MoO2(acac)2 adsorbed on Mo(321), acac: acetylacetonate / rev-vdW-DF2 (remark: this method missed its lab check on binding energies; some starts fell apart, so it may be short-lived) / harmonic free energy of adsorption at 10 Pa and 200 °C -5.12 eV / harmonic free energy of adsorption at 10 Pa and 300 °C -4.76 eV / harmonic free energy of adsorption at 10 Pa and 400 °C -4.41 eV
HCl on a tetragonal MoSi₂(110) surface terminated by both Mo and Si atoms / rev-vdW-DF2 (remark: this method missed its lab check on binding energies; some starts fell apart, so it may be short-lived) / harmonic free energy of adsorption at 10 Pa and 200 °C 0.51 eV / harmonic free energy of adsorption at 10 Pa and 300 °C 0.71 eV / harmonic free energy of adsorption at 10 Pa and 400 °C 0.91 eV
atomic F adsorbed on Al-terminated γ-TiAl(110) / optB88-vdW//rev-vdW-DF2 (remark: the same calculation in rev-vdW-DF2 missed its lab check on binding energies) / harmonic free energy of adsorption at 10 Pa and 200 °C -4.35 eV / harmonic free energy of adsorption at 10 Pa and 300 °C -4.15 eV / harmonic free energy of adsorption at 10 Pa and 400 °C -3.94 eV
CH₄ on a C54 TiSi₂(131) surface terminated by both Si and Ti atoms (indexed with a < b < c) / r2SCAN+rVV10//rev-vdW-DF2 (remark: the same calculation in rev-vdW-DF2 missed its lab check on binding energies) / harmonic free energy of adsorption at 10 Pa and 200 °C 0.46 eV / harmonic free energy of adsorption at 10 Pa and 300 °C 0.65 eV / harmonic free energy of adsorption at 10 Pa and 400 °C 0.84 eV
CH₃C(CH₂)NH₂* on Rh(111) / rev-vdW-DF2 (remark: this method missed its lab check on binding energies) / harmonic free energy of adsorption at 10 Pa and 200 °C -0.48 eV / harmonic free energy of adsorption at 10 Pa and 300 °C -0.20 eV / harmonic free energy of adsorption at 10 Pa and 400 °C 0.08 eV
CH₂NCCH adsorbed on the Al/Co termination of CoAl(110) / optB88-vdW//rev-vdW-DF2 (remark: the same calculation in rev-vdW-DF2 missed its lab check on binding energies) / harmonic free energy of adsorption at 10 Pa and 200 °C -1.77 eV / harmonic free energy of adsorption at 10 Pa and 300 °C -1.46 eV / harmonic free energy of adsorption at 10 Pa and 400 °C -1.17 eV
NO adsorbed on Ru(10-15) / optB88-vdW//rev-vdW-DF2 (remark: the same calculation in rev-vdW-DF2 missed its lab check on binding energies) / harmonic free energy of adsorption at 10 Pa and 200 °C -1.87 eV / harmonic free energy of adsorption at 10 Pa and 300 °C -1.61 eV / harmonic free energy of adsorption at 10 Pa and 400 °C -1.35 eV
CH2CCH2 adsorbed on Al/Ir-terminated IrAl(110) / rev-vdW-DF2 (remark: this method missed its lab check on binding energies) / harmonic free energy of adsorption at 10 Pa and 200 °C -0.44 eV / harmonic free energy of adsorption at 10 Pa and 300 °C -0.17 eV / harmonic free energy of adsorption at 10 Pa and 400 °C 0.10 eV
O₂ adsorbed on the (101̄2) facet of NbSi₂ with Si as the terminating layer / r2SCAN+rVV10//rev-vdW-DF2 (remark: the same calculation in rev-vdW-DF2 missed its lab check on binding energies; some starts fell apart, so it may be short-lived) / harmonic free energy of adsorption at 10 Pa and 200 °C -1.44 eV / harmonic free energy of adsorption at 10 Pa and 300 °C -1.19 eV / harmonic free energy of adsorption at 10 Pa and 400 °C -0.95 eV
H₂O adsorbed on the (101̄2) facet of TaSi₂ with Si as the terminating layer / optB88-vdW//rev-vdW-DF2 (remark: the same calculation in rev-vdW-DF2 missed its lab check on binding energies) / harmonic free energy of adsorption at 10 Pa and 200 °C 0.65 eV / harmonic free energy of adsorption at 10 Pa and 300 °C 0.86 eV / harmonic free energy of adsorption at 10 Pa and 400 °C 1.07 eV
RhCl(PF₃)₂ adsorbed on Si-terminated MnP-type RhSi(011) (axes b < a < c) / RPBE//rev-vdW-DF2 (remark: the same calculation in rev-vdW-DF2 missed its lab check on binding energies) / harmonic free energy of adsorption at 10 Pa and 200 °C -1.07 eV / harmonic free energy of adsorption at 10 Pa and 300 °C -0.79 eV / harmonic free energy of adsorption at 10 Pa and 400 °C -0.51 eV
CH₃ adsorbed on the (010) surface of ScSi with mixed Sc/Si termination (lattice parameters c < a < b) / r2SCAN+rVV10//rev-vdW-DF2 (remark: the same calculation in rev-vdW-DF2 missed its lab check on binding energies; the program warned about an electronic state) / harmonic free energy of adsorption at 10 Pa and 200 °C -1.06 eV / harmonic free energy of adsorption at 10 Pa and 300 °C -0.83 eV / harmonic free energy of adsorption at 10 Pa and 400 °C -0.60 eV